[DFT-HSE06] wurtzite GaN [P63mc], Mn on Ga's site next to interstitial Li, charge 0, spin 5/2, about Cs symmetry, nucleus: Ga with 4 N at 1.90 to 1.96 Å, 3.09 Å from the atom with the most spin, mean of 2 alike (remark: the isotropic part lacks core polarization): principal ⁶⁹Ga hyperfine value (smallest in size) = 9.12 MHz, principal ⁶⁹Ga hyperfine value (middle in size) = 10.0 MHz, principal ⁶⁹Ga hyperfine value (largest in size) = 11.8 MHz
[HSE06 ΔSCF on r²SCAN geometries] amorphous InZnO_x (In/Zn = 1/1), O atom (of a hydroxyl; neighbours Zn at 2.18 Å (which has 5 O), In at 2.24 Å (5 O), In at 2.25 Å (5 O); H at 0.986 Å; 0.99 Å from the defect) at interstitial H (charge +1; as a hydroxyl; nearest metals Zn at 2.3 Å, Zn at 2.3 Å, Zn at 2.6 Å, In at 2.6 Å and In at 2.8 Å) (remark: a learned potential made the glass; without the cell's charged background, about 0.2 eV higher per unit of positive charge): core-level O 1s binding-energy shift (relative to its element's mean in the defect-free film) = 1.22 eV
[r²SCAN ΔSCF on r²SCAN+rVV10 geometries] hydroxylated monoclinic ZrO2(-111), with 4.5 bridging OH per nm², Zn atom (bonded to 2 C, and to 2 O of the surface) of intact adsorbed ZnEt2, coverage 0.75 per nm² (remark: its lab check passed, but had no case like this; its calibration, in a metal, may not carry over; a bond of the surface opens): core-level Zn 2p3/2 binding energy (from the vacuum level of the adsorbate-free surface, calibrated to one measured line) = 1025.61 eV
[r²SCAN on r²SCAN+rVV10 geometries] hydroxylated monoclinic HfO2(-111), with 2.3 terminal OH and 2.3 bridging OH per nm², adsorbed product of the step O-AlMeCl* + H2O → O-AlCl(OH)* + CH4 (earlier: AlMe2Cl monomer binds at O-H and loses Me as CH4), coverage 0.76 per nm² (remark: the product may have lower forms): shift of the vacuum level by the adsorbate (relative to the adsorbate-free surface) = 0.25 eV
[DFT (LDA)] Ruddlesden-Popper Sr5Ti4O13 with 4 Ba for Sr in 2 formula units, lowest arrangement found, stress-free, space group Fmm2, the ideal Ruddlesden-Popper cell's axes a ≤ b (remark: not checked against measurements; functionals disagree on how polar it is; includes local shifts around the defects): mean polar displacement of Ti along a = 0.015 Å, mean polar displacement of Ti along b = 0.015 Å, mean polar displacement of Ti along c = 0.000 Å
[RPBE + harmonic transition-state theory on rescaled rev-vdW-DF2 geometries and vibrations] B diffusion into the W(100) surface, starting at the energetically preferred surface site and ending at the preferred site in the first 2.15 Å below the surface, 1.2 B atoms/nm² (remark: not checked against measurements; the saddle leads to a state with a displaced host atom): log10 of the rate constant in s⁻¹ (200 °C) = -12.5, log10 of the rate constant in s⁻¹ (300 °C) = -8.0, log10 of the rate constant in s⁻¹ (400 °C) = -4.8
[DFT-PBEsol] Si diffusion along the Σ3 (110) twist grain boundary in bcc Mo (remark: the same calculation in r2SCAN missed its lab check): energy of the substitutional Si above the most stable state of Si there = 0.00 eV, energy of the pair of substitutional Si and a vacancy on Mo sites above the most stable state of Si there = 2.38 eV, energy of the Si interstitial or interstitialcy above the most stable state of Si there = 3.76 eV
[HSE06-D3(BJ)//r²SCAN+rVV10 with a ωB97M-V cluster correction] α-cristobalite SiO2(101) with 4.9 single silanols per nm², etch step (*O)3SiCl + H2O(g) → (*O)2SiCl(OH) + *OH (H2O breaking the Si-O back bond), 1.63 nm² cell (remark: r2SCAN+rVV10 missed its lab check on barriers; a higher saddle may lie on the way): activation barrier (from the adsorbed state) = 1.92 eV
[LC-ωPBE-D3(BJ)/SMD//B3LYP-D4] the aqueous oxidation of the Si-H bond of Si(NH2)3-H (a cluster model of hydrogen-rich nitride or polysilazane) by H2O2, 3 further explicit waters, etchant at 1 mol/L, multistep oxidation (remark: this method missed its lab check; the change with temperature is unreliable; probably overstates the barrier, as another protonated group would leave first): log10 of the Eyring rate per bond in s⁻¹ (80 °C, 1 mol/L of etchant) = 0.9
[ωB97X-D3(BJ)] gas-phase protonolysis TS for SiBr4 + HN(CH3)2 → SiBr3N(CH3)2 + HBr, singlet-state reaction: magnitude of the imaginary frequency = 95 cm-1, total Hirshfeld charge on the first reactant's atoms = -0.34 e
[r²SCAN ΔSCF on HSE06 geometries] Si4O5N2/Si(001), Si atom (bonded to 1 H at 1.67 Å and 4 Si at 2.34 to 2.47 Å; bonded to the added H; 6.5 Å into the Si from the interface) at interstitial H (charge -1; 7.4 Å into the Si from the interface) in a stack (remark: atoms' shifts narrowly missed their lab check; one small model of the interface; the frozen core made Si's shifts 12% too large in test molecules): core-level Si 2p binding-energy shift (relative to the same atom without the defect) = -0.46 eV
[r²SCAN ΔSCF on r²SCAN+rVV10 geometries] clean (001) face of TiSi2 in the C54 structure, W atom (in Cl4W; bonded to 4 Cl, and to 2 Si and 2 Ti of the surface) of reacted WCl5 (split into Cl4W (on Si and Ti) and Cl (on Ti)), coverage = 0.64/nm2 (remark: its lab check passed, but had no case like this; the thin slab distorts; the surface is metastable, as it has a lower form; its calibration, in a metal, may not carry over; other products may be lower; about the mean of a spin-split line; less sure for a transition metal in a compound): core-level W 4f7/2 binding energy (from the Fermi level, calibrated to one measured line) = 31.69 eV
[r²SCAN+rVV10] W(CO)6 adsorbed on the clean GaAs(110) surface, molecularly adsorbed at 0.74 per nm²: shortest nonbonded distance from adsorbate O to surface Ga = 2.68 Å, largest change in W-C bond length on adsorption = -0.018 Å
[optB88-vdW//rev-vdW-DF2] dissociation of adsorbed H2O into OH* and H* on Al-terminated NiAl(100) (remark: the same calculation in rev-vdW-DF2 missed its lab check): activation barrier from the adsorbed reactant = 0.24 eV, energy of the transition state relative to the gas-phase reactant = -0.63 eV
[rev-vdW-DF2] transition state for chlorine diffusion into Si-terminated tetragonal WSi2(112), 1.2 Cl·nm⁻², surface ⇄ 2.15–4.3 Å subsurface, most stable sites (remark: rough, as the saddle is mainly a motion of other atoms; the saddle leads to a state with a displaced host atom): vibrational frequency of Cl in the fixed host (lower of two modes across the path) = 249 cm⁻¹, vibrational frequency of Cl in the fixed host (higher of two modes across the path) = 286 cm⁻¹
[optB88-vdW//rev-vdW-DF2] CH3 adsorbed on Al-terminated γ-TiAl(110) precovered with 7.3 I per nm², 1.37 nm² cell (remark: the same calculation in rev-vdW-DF2 missed its lab check on clean surfaces; the surface itself rearranges; the layer rearranges into a lower form than its reference; the layer has a lower arrangement that the search missed; the search may have missed a lower arrangement of the layer; may include a further rebuilding of the surface): adsorption energy (negative if bound) = -1.29 eV
[DFT-HSE06] C [Fd-3m], Mg on C's site next to Sn on C's site, charge -1, spin 1/2, about C1 symmetry, nucleus: Mg with 9 C at 1.82 to 2.07 Å and 1 Sn at 2.30 Å, part of the defect, 1.82 Å from the atom with the most spin (remark: the isotropic part lacks core polarization): principal ²⁵Mg hyperfine value (smallest in size) = 2.89 MHz, principal ²⁵Mg hyperfine value (middle in size) = 3.57 MHz, principal ²⁵Mg hyperfine value (largest in size) = 4.22 MHz
[DFT-r2SCAN] Ru2Al3 intermetallic [I4/mmm], B trapped at a vacancy of Ru, B coordination: 4 Ru + 1 Al, one Al atom shifted from Al site to Ru site (remark: not checked against measurements): binding energy of interstitial B to the vacancy (positive if they attract, without zero-point energy) = 1.32 eV, binding energy of interstitial B to the vacancy (positive if they attract, with zero-point energy) = 1.35 eV
[optB88-vdW//rev-vdW-DF2] cleavage of one H atom from adsorbed CH3CCHCCH2 to form CH3CCHCCH* and H* on the Sc/Si termination of ScSi(010) (axes chosen so that c < a < b) (remark: the same calculation in rev-vdW-DF2 missed its lab check): activation barrier from the adsorbed reactant = 0.87 eV
[rev-vdW-DF2] otherwise H-saturated Si(111) surface, band of the bend of SiH bonded to three Si (2 modes per cell) at the reacting site after the step SiH2Cl2(g) → SiH2Cl* + Cl* (at two neighbouring top atoms (bare Si and bare Si)), supercell cross-section 1.2 nm² (remark: the product may have lower forms): harmonic wavenumber (intensity-weighted mean) = 602 cm-1
[HSE06 on r²SCAN geometries] amorphous GaZnO_x (Ga/Zn = 2/1), O atom (bonded to 3 Ga; 2.93 Å from the defect) at an O vacancy holding two H (charge +2; as one H on metal and a hydroxyl; the missing O was bonded to 2 Ga and 1 Zn; nearest metals Ga at 1.8 Å, Ga at 1.9 Å, Zn at 3.2 Å, Ga at 3.4 Å and Ga at 3.5 Å) (remark: such values missed their lab check; a learned potential made the glass): quadrupole coupling C_Q of ¹⁷O = 5.27 MHz
[RPBE on r²SCAN geometries] Ta2C (tantalum hemicarbide) [P-3m1], vacancy-assisted La migration, at a Ta lattice site with a paired Ta vacancy, rich limits bounded by the pure elements or by spontaneously forming vacancies, no competing compounds included (remark: the same calculation in r2SCAN missed its lab check; diffusion in real samples may be far faster): activation energy of diffusion with equilibrium vacancies (Ta-rich) = 7.23 eV, activation energy of diffusion with equilibrium vacancies (C-rich) = 6.24 eV
[HSE06 on r²SCAN geometries] amorphous In-Ga-Zn oxide (In:Ga:Zn = 5:1:6), O atom (bonded to 1 In and 2 Zn; to 2 In and 2 Zn without the defect; 3.30 Å from the defect) at an O vacancy (charge 0; the missing O was bonded to 2 In and 2 Zn; nearest metals In at 1.7 Å, Zn at 1.7 Å, In at 2.4 Å, Zn at 2.7 Å and Zn at 3.1 Å) (remark: such values missed their lab check; a learned potential made the glass): quadrupole coupling C_Q of ¹⁷O = 1.18 MHz
[ωB97M-V/C-PCM//B3LYP-D4] oxidation of the Ge–Si bond in Ge(OSiH3)(SiH3)2-SiH3 (a cluster model of native-oxide-covered SiGe) by aqueous H2O2, 3 additional explicit water molecules, 1 M etchant, stepwise oxidation (remark: this method missed its lab check; the change with temperature is unreliable; ωB97M-V's barriers for Ge and SiGe are far above those from measured etch rates): log10 of the Eyring rate per bond in s⁻¹ (80 °C, 1 mol/L of etchant) = -4.0
[DFT-r2SCAN] interstitial H in amorphous In-Ti-O with an In/Ti atomic ratio of 5/1, mean of the values at the individual sites (remark: a learned potential made the glass; not checked against measurements; the RPA puts such levels lower in energy; single trapped electrons weren't searched, and may be lower in hybrids; some of its traps are shallow in r2SCAN, and may ionise in a larger cell): transition level below conduction band (+1/-1) = -0.72 eV, transition level below conduction band (+1/-1, after any downhill hop at each charge) = -0.73 eV
[DFT-r2SCAN] monoclinic gallium(III) oxide, Ga vacancy next to a substitutional F impurity at the O site, 4 O around the Ga site (mean 1.84 Å) and 3 Ga around the O site (mean 1.91 Å), M = 2 μ_B for charge 0, 1 μ_B for charge -1 (remark: such values missed their lab check): effective phonon energy (charge 0, along the 0/-1 configuration coordinate) = 29 meV, relaxation energy (charge -1, from the geometry of charge 0) = 1.04 eV, Huang Rhys factor (charge -1, from the geometry of charge 0) = 24, effective phonon energy (charge -1, along the 0/-1 configuration coordinate) = 37 meV, emission width at 0 K (electron capture at charge 0) = 0.51 eV
[DFT-PBEsol] a-InGaZnO4 (6.9 OH/nm²), band of the bend of OH bonded to two Zn (one mode per cell) at the reacting site before the step O-H* + WF6 → O-WF5* + HF, supercell cross-section 1.2 nm² (remark: such values missed their lab check in r2SCAN+rVV10; one small patch, and a learned potential made the glass): harmonic wavenumber = 762 cm-1
[HSE06 on r²SCAN geometries] amorphous In-Ga-Zn oxide (In:Ga:Zn = 2:3:1), In atom (bonded to 5 O; to 6 O without the defect; 2.43 Å from the defect) at an O vacancy holding one H (charge +1; as H on metal; the missing O was bonded to 1 In, 1 Ga and 2 Zn; nearest metals Zn at 1.9 Å, Zn at 2.0 Å, Ga at 2.1 Å, In at 2.4 Å and In at 3.3 Å) (remark: such values missed their lab check, which had only other elements; a learned potential made the glass): quadrupole coupling C_Q of ¹¹⁵In = -439 MHz
[PBEsol on HSE06 geometries] wurtzite AlN [P63mc], Ta on Al's site, charge 0, spin 1, about C3v symmetry, nucleus: Al with 4 N at 1.89 to 1.97 Å, 4.62 Å from the atom with the most spin: quadrupole coupling eQVzz/h of ²⁷Al = 5.79 MHz, net spin on the atom (in its Voronoi cell) = 0.005 electrons
[r²SCAN with semicore states] amorphous InGaO_x (In/Ga = 3/1), O atom (bonded to 2 In and 1 Ga at 1.87 to 2.16 Å), pristine, quenched model 8 (remark: such values missed their lab check; a learned potential made the glass): quadrupole coupling C_Q of ¹⁷O = 4.22 MHz
[r²SCAN+rVV10//rev-vdW-DF2] reaction Rh(hfac)(CO)2* + H* → Rh(CO)2* + Hhfac* on Rh(211), Hhfac: hexafluoroacetylacetone (enol), hfac: hexafluoroacetylacetonate (remark: the same calculation in rev-vdW-DF2 missed its lab check; only an estimate, as no saddle converged; the slab's lower magnetic state isn't used): activation barrier from the separately adsorbed reactants = 1.02 eV
[DFT-r2SCAN] alpha-Al2O3 [R-3c], Ca on Al's site next to Si on Al's site, charge 0, atom: Si with 6 O at 1.81 to 1.83 Å, part of the defect: Bader charge of Si (ground state) = 3.21 e